Calculated properties

A neutral In-on-As antisite (site 1 of 3) in In8P4As3Sb in P3m1 (48-atom cell) was studied in DFT-r2SCAN, where its calculated HOMO-LUMO energy gap ΔEHL equals 0.000 eV.
A Zn_Al center in Al2InSc4N7 in R-3m, No. 166 (25% Zn) was studied in DFT-PBEsol, where its calculated HOMO-LUMO energy gap ΔEHL equals 0.000 eV.